Computed values

a shorted capacitor of polar (Pca21) Hf0.5Zr0.5O2 (111) between Rh(111) electrodes, 6 cation planes thick, ordered alloy, fcc Rh strained to fit the film, abrupt single-domain model, polarization counted from cubic fluorite, with 1/2 N added for each outermost cation at its top interface, polarized away from the top interface by PBEsol with a finer k-mesh on r2SCAN+rVV10 geometries (remark: the same calculation in HSE06 missed its lab check) => electron Schottky barrier height with polarization pointing away from the interface 2.35 eV, n-type SBH (polarization into the interface) 1.91 eV, p-type Schottky barrier with polarisation pointing away from the interface 1.68 eV, p-type SBH (polarization into the interface) 2.11 eV
short-circuited TiB$_2$(0001)/Zn$_{0.67}$Mg$_{0.33}$O(0001)/TiB$_2$(0001) capacitor with a wurtzite film and Ti-terminated electrodes, 8 cation planes thick, ordered alloy with zigzag chains of the rarer cation, AlB$_2$-type TiB$_2$ strained to fit the film, single domain by PBEsol on r2SCAN+rVV10 geometries (remark: the same calculation in HSE06 missed its lab check; the electrode is strained by up to 7.3%; an interface reacted; carriers spilled into the film in r2SCAN+rVV10, so barriers and fields reflect a pinned band edge, not the interface) => electron Schottky barrier height with polarization pointing away from the interface -1.21 eV, n-type SBH (polarization into the interface) 0.14 eV, p-type Schottky barrier with polarisation pointing away from the interface 2.80 eV, p-type SBH (polarization into the interface) 1.45 eV
polar Pca2_1 HfO$_2$(111) slab between the (0001) faces of two ruthenium electrodes shorted together, 6 cation planes thick, hcp Ru strained to fit the film, abrupt single-domain model, polarization counted from cubic fluorite, with 1/2 O added and 1/2 H added for each outermost cation at its top interface, polarized toward the top interface by RPBE on r2SCAN+rVV10 geometries (remark: the same calculation in HSE06 missed its lab check) => electron Schottky barrier height with polarization pointing away from the interface 2.00 eV, n-type SBH (polarization into the interface) 2.20 eV, p-type Schottky barrier with polarisation pointing away from the interface 2.57 eV, p-type SBH (polarization into the interface) 2.37 eV
a shorted capacitor of wurtzite AlN (0001) between Ru(0001) electrodes, 8 cation planes thick, hcp Ru strained to fit the film, abrupt single-domain model, with 1 N added for each outermost cation at its top interface, polarized away from the top interface by RPBE on r2SCAN+rVV10 geometries (remark: the same calculation in HSE06 missed its lab check) => electron Schottky barrier height with polarization pointing away from the interface 2.85 eV, n-type SBH (polarization into the interface) 2.80 eV, p-type Schottky barrier with polarisation pointing away from the interface 1.48 eV, p-type SBH (polarization into the interface) 1.54 eV
short-circuited W(110)/wurtzite Al$_{0.67}$Sc$_{0.33}$N(0001)/W(110) capacitor, 8 cation planes thick, ordered alloy with zigzag chains of the rarer cation, bcc W strained to fit the film, abrupt single-domain model, with 1 N added for each outermost cation at its top interface, polarized toward the top interface by TASK on r2SCAN+rVV10 geometries (remark: the same calculation in HSE06 missed its lab check) => electron Schottky barrier height with polarization pointing away from the interface 1.36 eV, n-type SBH (polarization into the interface) 2.38 eV, p-type Schottky barrier with polarisation pointing away from the interface 2.67 eV, p-type SBH (polarization into the interface) 1.65 eV
short-circuited Pt(111)/wurtzite AlN(0001)/Pt(111) capacitor, 8 cation planes thick, fcc Pt strained to fit the film, abrupt single-domain model, with 2/3 N added for each outermost cation at its top interface, polarized away from the top interface by PBEsol with a finer k-mesh on r2SCAN+rVV10 geometries (remark: the same calculation in HSE06 missed its lab check; an electrode reconstructed) => electron Schottky barrier height with polarization pointing away from the interface 3.29 eV, n-type SBH (polarization into the interface) 3.02 eV, p-type Schottky barrier with polarisation pointing away from the interface 0.92 eV, p-type SBH (polarization into the interface) 1.19 eV
TiC/Ga$_{0.67}$Sc$_{0.33}$N/TiC stack in short circuit ((0001)-oriented wurtzite film, Ti-terminated (111) electrodes), 8 cation monolayers, zigzag-chain minority-cation order, rs-TiC epitaxially strained to the film, single-domain state by HSE06 band edges on the r2SCAN+rVV10 line-up (remark: this method missed its lab check; the electrode is strained by up to 6.3%; an interface reacted; rough, as the potential in the film isn't linear) => electron Schottky barrier height with polarization pointing away from the interface 1.54 eV, n-type SBH (polarization into the interface) 1.00 eV, p-type Schottky barrier with polarisation pointing away from the interface 2.74 eV, p-type SBH (polarization into the interface) 3.28 eV
short-circuited TiN(111)/ZrO$_2$(001)/TiN(111) capacitor with a polar Pca2_1 film and Ti-terminated electrodes, d = 10 cation planes, B1-phase TiN strained to be commensurate with the film, one domain, abrupt junctions, P referred to the cubic fluorite parent phase by spin-polarized r2SCAN+rVV10 on geometries relaxed without spin (remark: the same calculation in HSE06 missed its lab check; a band edge is near the Fermi level in r2SCAN+rVV10, so carriers may spill into the film; electrons in the film probably pin an interface's barrier) => electron Schottky barrier height with polarization pointing away from the interface 0.87 eV, n-type SBH (polarization into the interface) 0.21 eV, p-type Schottky barrier with polarisation pointing away from the interface 3.57 eV, p-type SBH (polarization into the interface) 4.22 eV